DFT results

Task: estimate the r²SCAN result for CdTe (#216) (sheared along [100] on (001), cell otherwise free to relax).
Answer: Cauchy shear stress at 1.4% shear strain 0.28 GPa, Cauchy shear stress at 3.5% shear strain 0.70 GPa, Cauchy shear stress at 7% shear strain 1.40 GPa, Cauchy shear stress at 10.5% shear strain 2.10 GPa, Cauchy shear stress at 14% shear strain 2.80 GPa and Cauchy shear stress at 17.5% shear strain 3.48 GPa

Q: What does GGA-PBEsol give for CoSi2 (Fm-3m) (fluorite-type structure, in shear on (110) along [1-10], other stresses relaxed) (remark: past the first instability in r2SCAN)?
A: The Cauchy shear stress at 42% shear strain is 26.3 GPa, the Cauchy shear stress at 45.5% shear strain is 27.7 GPa, the Cauchy shear stress at 49% shear strain is 28.5 GPa, the Cauchy shear stress at 52.5% shear strain is 28.1 GPa and the Cauchy shear stress at 56% shear strain is 26.6 GPa.

Q: What does r²SCAN give for an ordered alloy with Zn substituting for 1 of 16 Ge atoms in Ge (#227) (charge-neutral Ge$_{15}$Zn cell with F$\bar{4}$3m symmetry, sheared on the (111) plane in the [11$\bar{2}$] direction, remaining stresses relaxed to zero)?
A: The Cauchy shear stress at 1.4% shear strain is 0.44 GPa, the Cauchy shear stress at 3.5% shear strain is 1.05 GPa, the Cauchy shear stress at 7% shear strain is 2.02 GPa, the Cauchy shear stress at 10.5% shear strain is 2.99 GPa, the Cauchy shear stress at 14% shear strain is 3.81 GPa and the Cauchy shear stress at 17.5% shear strain is 4.56 GPa.

Q: What does GGA-PBEsol give for GaN (F-43m) (in shear on (111) along [1-10], other stresses relaxed)?
A: The Cauchy shear stress at 1.4% shear strain is 1.07 GPa, the Cauchy shear stress at 3.5% shear strain is 2.66 GPa, the Cauchy shear stress at 7% shear strain is 5.20 GPa, the Cauchy shear stress at 10.5% shear strain is 7.50 GPa, the Cauchy shear stress at 14% shear strain is 9.50 GPa and the Cauchy shear stress at 17.5% shear strain is 11.2 GPa.

Task: estimate the r²SCAN result for NaCl (Fm-3m) (in shear on (111) along [11-2], other stresses relaxed).
Answer: Cauchy shear stress at 21% shear strain 3.81 GPa and Cauchy shear stress at 24.5% shear strain 4.26 GPa

Q: What does RPBE give for InAs (#216) (sheared along [1$\bar{1}$0] on (111), cell otherwise free to relax)?
A: The Cauchy shear stress at 36.8% shear strain is 3.74 GPa and the Cauchy shear stress at 38.5% shear strain is 3.54 GPa.

Q: What does GGA-PBEsol give for CuPd (#221) (sheared along [1$\bar{1}$1] on (110), cell otherwise free to relax) (remark: so low a stress is rough, and there may be a later peak; past the first instability in r2SCAN)?
A: The Cauchy shear stress at 7% shear strain is 1.22 GPa, the Cauchy shear stress at 8.8% shear strain is 1.29 GPa, the Cauchy shear stress at 10.5% shear strain is 1.27 GPa and the Cauchy shear stress at 14% shear strain is 0.37 GPa.

Q: What does RPBE give for ScN (Fm-3m) (in shear on (111) along [11-2], other stresses relaxed) (remark: past the first instability in r2SCAN)?
A: The Cauchy shear stress at 31.5% shear strain is 33.5 GPa, the Cauchy shear stress at 35% shear strain is 34.6 GPa, the Cauchy shear stress at 38.5% shear strain is 35.1 GPa, the Cauchy shear stress at 42% shear strain is 35.4 GPa, the Cauchy shear stress at 45.5% shear strain is 35.0 GPa and the Cauchy shear stress at 49% shear strain is 34.3 GPa.

Q: What does GGA-PBEsol give for AuSn (#194) (NiAs structure, sheared on the (10$\bar{1}$0) plane in the [$\bar{1}$2$\bar{1}$0] direction, all other stresses zero)?
A: The Cauchy shear stress at 1.4% shear strain is 0.24 GPa, the Cauchy shear stress at 3.5% shear strain is 0.54 GPa, the Cauchy shear stress at 7% shear strain is 0.91 GPa, the Cauchy shear stress at 10.5% shear strain is 1.40 GPa, the Cauchy shear stress at 14% shear strain is 1.90 GPa and the Cauchy shear stress at 17.5% shear strain is 2.34 GPa.

Task: estimate the r²SCAN result for Si (#194) (hexagonal-diamond structure, in shear on (10-10) along [-12-10], other stresses relaxed).
Answer: Cauchy shear stress at 1.4% shear strain 1.03 GPa, Cauchy shear stress at 3.5% shear strain 2.56 GPa, Cauchy shear stress at 7% shear strain 4.98 GPa, Cauchy shear stress at 10.5% shear strain 6.96 GPa, Cauchy shear stress at 14% shear strain 8.68 GPa and Cauchy shear stress at 17.5% shear strain 10.0 GPa

Q: What does GGA-PBEsol give for ZnO (#186) (WZ phase, relaxed shear along [1$\bar{1}$00] on (0001), constant P = −2 GPa, τ and γ referenced to the hydrostatic state)?
A: The Cauchy shear stress at 36.8% shear strain is 8.12 GPa.

Q: What does RPBE give for NbSi$_2$ (#180) (C40-type structure, fully relaxed shear deformation in the (11$\bar{2}$0)[0001] system)?
A: The Cauchy shear stress at 1.4% shear strain is 1.83 GPa, the Cauchy shear stress at 3.5% shear strain is 4.56 GPa, the Cauchy shear stress at 7% shear strain is 8.99 GPa, the Cauchy shear stress at 10.5% shear strain is 13.2 GPa, the Cauchy shear stress at 14% shear strain is 16.8 GPa and the Cauchy shear stress at 17.5% shear strain is 19.7 GPa.

Task: estimate the GGA-PBEsol result for MgAl2O4 (Fd-3m) (spinel structure, in shear on (111) along [11-2], other stresses relaxed) (remark: past the first instability in r2SCAN).
Answer: Cauchy shear stress at 52.5% shear strain 21.7 GPa

Task: estimate the GGA-PBEsol result for ZrAl$_3$ (#139) (D0_23, relaxed (010)[100] shear).
Answer: Cauchy shear stress at 21% shear strain 16.5 GPa, Cauchy shear stress at 24.5% shear strain 17.2 GPa, Cauchy shear stress at 28% shear strain 17.1 GPa and Cauchy shear stress at 31.5% shear strain 15.6 GPa

Task: estimate the GGA-PBEsol result for TaAl$_3$ (#139) (TiAl3-type (D022) structure, sheared on the (001) plane in the [010] direction under a constant hydrostatic tension of 2 GPa, other stresses allowed to relax, stress and strain zeroed at the hydrostatic state).
Answer: Cauchy shear stress at 1.4% shear strain 1.47 GPa, Cauchy shear stress at 3.5% shear strain 3.62 GPa, Cauchy shear stress at 7% shear strain 7.02 GPa, Cauchy shear stress at 10.5% shear strain 10.0 GPa, Cauchy shear stress at 14% shear strain 12.5 GPa and Cauchy shear stress at 17.5% shear strain 14.3 GPa

Q: What does RPBE give for WC (#187) (WC-type phase, hydrostatically compressed to 4 GPa, then sheared along [1$\bar{1}$00] on (0001), other stresses kept at their preload values, stress and strain measured from the preloaded state)?
A: The Cauchy shear stress at 1.4% shear strain is 4.22 GPa, the Cauchy shear stress at 3.5% shear strain is 10.5 GPa, the Cauchy shear stress at 7% shear strain is 20.3 GPa, the Cauchy shear stress at 10.5% shear strain is 28.7 GPa, the Cauchy shear stress at 12.2% shear strain is 31.8 GPa and the Cauchy shear stress at 14% shear strain is 33.9 GPa.

Q: What does RPBE give for an ordered alloy with B substituting for 1 of 2 Al atoms in AlN (#186) (AlBN$_2$ on the wurtzite lattice, uncharged Cm cell, B filling entire (0001) planes, pure shear on (10$\bar{1}$0) toward [$\bar{1}$2$\bar{1}$0], all other stresses held at zero) (remark: the cell distorts with no load, and only one orientation of that was followed; B has broken a bond, so the cell is no longer wurtzite)?
A: The Cauchy shear stress at 15% shear strain is 6.73 GPa and the Cauchy shear stress at 17.5% shear strain is 6.53 GPa.

Q: What does RPBE give for VSi$_2$ (#180) (C40-type structure, fully relaxed shear deformation in the (11$\bar{2}$1)[$\bar{1}$2$\bar{1}$$\bar{3}$] system)?
A: The Cauchy shear stress at 1.4% shear strain is 1.97 GPa, the Cauchy shear stress at 3.5% shear strain is 4.88 GPa, the Cauchy shear stress at 7% shear strain is 9.48 GPa, the Cauchy shear stress at 10.5% shear strain is 13.6 GPa, the Cauchy shear stress at 14% shear strain is 16.9 GPa and the Cauchy shear stress at 17.5% shear strain is 19.2 GPa.

Task: estimate the RPBE result for ZnSe (F-43m) (in shear on (111) along [11-2], other stresses relaxed).
Answer: Cauchy shear stress at 42% shear strain 4.21 GPa, Cauchy shear stress at 45.5% shear strain 4.36 GPa, Cauchy shear stress at 49% shear strain 4.50 GPa and Cauchy shear stress at 52.5% shear strain 4.45 GPa

Q: What does r²SCAN+rVV10 give for BN (#194) (hexagonal layered structure, (0001) plane sheared in [2$\bar{1}$$\bar{1}$0], with the other stresses fully relaxed)?
A: The Cauchy shear stress at 14% shear strain is 0.36 GPa.

Q: What does GGA-PBEsol give for CuAl2 (I4/mcm) (C16 structure, in shear on (110) along [001], other stresses relaxed) (remark: past the first instability in r2SCAN)?
A: The Cauchy shear stress at 24.5% shear strain is 7.89 GPa, the Cauchy shear stress at 25.4% shear strain is 7.94 GPa, the Cauchy shear stress at 26.2% shear strain is 8.00 GPa, the Cauchy shear stress at 28% shear strain is 8.27 GPa, the Cauchy shear stress at 31.5% shear strain is 8.96 GPa and the Cauchy shear stress at 35% shear strain is 9.43 GPa.

Task: estimate the GGA-PBEsol result for BP (#216) (sheared along [$\bar{1}$$\bar{1}$2] on (111), cell otherwise free to relax).
Answer: Cauchy shear stress at 21% shear strain 32.3 GPa, Cauchy shear stress at 24.5% shear strain 36.2 GPa, Cauchy shear stress at 25.6% shear strain 36.6 GPa and Cauchy shear stress at 28% shear strain 35.3 GPa

Task: estimate the r²SCAN result for SiC (#186) (6H, (0001)[1$\bar{1}$00] shear, all other stress components relaxed).
Answer: Cauchy shear stress at 21% shear strain 29.8 GPa, Cauchy shear stress at 24.5% shear strain 32.2 GPa, Cauchy shear stress at 26.2% shear strain 32.9 GPa and Cauchy shear stress at 26.7% shear strain 32.9 GPa

Task: estimate the RPBE result for CoSi (#198) (B20 structure, shear on the (001) plane in the [110] direction, all other stress components relaxed to zero).
Answer: Cauchy shear stress at 1.4% shear strain 1.61 GPa, Cauchy shear stress at 3.5% shear strain 4.04 GPa, Cauchy shear stress at 7% shear strain 7.91 GPa, Cauchy shear stress at 10.5% shear strain 11.5 GPa, Cauchy shear stress at 14% shear strain 14.6 GPa and Cauchy shear stress at 17.5% shear strain 17.1 GPa

Task: estimate the r²SCAN result for NbP (#109) (NbAs structure, sheared on the (001) plane in the [110] direction, all other stresses zero).
Answer: Cauchy shear stress at 21% shear strain 17.3 GPa, Cauchy shear stress at 24.5% shear strain 17.1 GPa and Cauchy shear stress at 28% shear strain 15.3 GPa

Q: What does GGA-PBEsol give for TiSi$_2$ (#63) (C49, axes ordered a < c < b, (001)[100] shear, other stress components relaxed) (remark: past the first instability in r2SCAN)?
A: The Cauchy shear stress at 17.5% shear strain is 18.8 GPa, the Cauchy shear stress at 21% shear strain is 18.9 GPa and the Cauchy shear stress at 24.5% shear strain is 18.5 GPa.

Q: What does RPBE give for Au (Fm-3m) (in shear on (111) along [1-10], other stresses relaxed) (remark: so low a stress is rough, and there may be a later peak)?
A: The Cauchy shear stress at 10.5% shear strain is 0.58 GPa, the Cauchy shear stress at 14% shear strain is 0.47 GPa and the Cauchy shear stress at 17.5% shear strain is 0.35 GPa.

Q: What does GGA-PBEsol give for VN (Fm-3m) (in shear on (111) along [11-2], other stresses relaxed) (remark: in r2SCAN the structure is unstable, or nearly so, even before it's strained)?
A: The Cauchy shear stress at 1.4% shear strain is 2.81 GPa, the Cauchy shear stress at 3.5% shear strain is 6.90 GPa, the Cauchy shear stress at 7% shear strain is 13.1 GPa, the Cauchy shear stress at 10.5% shear strain is 17.2 GPa, the Cauchy shear stress at 14% shear strain is 20.5 GPa and the Cauchy shear stress at 17.5% shear strain is 24.9 GPa.

Task: estimate the GGA-PBEsol result for an ordered alloy with Si on 1 of 8 In sites in InP (F-43m) (neutral In7SiP8 cell of symmetry F-43m, in shear on (111) along [11-2], other stresses relaxed).
Answer: Cauchy shear stress at 21% shear strain 2.41 GPa, Cauchy shear stress at 24.5% shear strain 2.67 GPa, Cauchy shear stress at 28% shear strain 2.84 GPa, Cauchy shear stress at 31.5% shear strain 2.90 GPa and Cauchy shear stress at 35% shear strain 2.85 GPa

Task: estimate the r²SCAN result for PdSi (#62) (MnP prototype, b < a < c setting, pure shear stress on (001) along [010], other strains free to relax).
Answer: Cauchy shear stress at 1.4% shear strain 1.20 GPa, Cauchy shear stress at 3.5% shear strain 2.98 GPa, Cauchy shear stress at 7% shear strain 5.62 GPa and Cauchy shear stress at 10.5% shear strain 7.16 GPa

Task: estimate the r²SCAN result for an ordered alloy with Ge substituting for 1 of 8 Ga atoms in GaAs (#216) (charge-neutral Ga$_7$GeAs$_8$ cell with F$\bar{4}$3m symmetry, sheared on the (111) plane in the [11$\bar{2}$] direction, remaining stresses relaxed to zero).
Answer: Cauchy shear stress at 42% shear strain 5.62 GPa, Cauchy shear stress at 45.5% shear strain 5.70 GPa and Cauchy shear stress at 49% shear strain 5.58 GPa

Task: estimate the RPBE result for RuSi (Pm-3m) (in shear on (110) along [001], other stresses relaxed) (remark: past the first instability in r2SCAN).
Answer: Cauchy shear stress at 14% shear strain 10.7 GPa, Cauchy shear stress at 17.5% shear strain 12.5 GPa, Cauchy shear stress at 21% shear strain 13.6 GPa, Cauchy shear stress at 24.5% shear strain 14.2 GPa, Cauchy shear stress at 28% shear strain 14.4 GPa and Cauchy shear stress at 31.5% shear strain 14.4 GPa